DFT results

Formula	Case	Functional	Remark	Average ΔE of reaction over the coverage range from zero to the present coverage [eV]
surface obtained from bare monoclinic HfO₂(1̄11) by removing 6.9 O per nm² and filling the vacated sites with S	reaction O(surface) + H2S(g) → S(surface) + H2O(g), 1.31 nm² surface cell	(RPA+rSE)@PBEsol//r²SCAN+rVV10	not checked against measurements; a rebuilt layer, which a real surface needn't reach; rSE may overbind here	0.47
bare Cu(100) following iodine adsorption, 3.9 × 10¹⁴ cm⁻² I added	reaction HI(g) → I(surface) + 1/2 H2(g), 1.01 nm² surface cell	r²SCAN+rVV10	this method missed its lab check	-2.26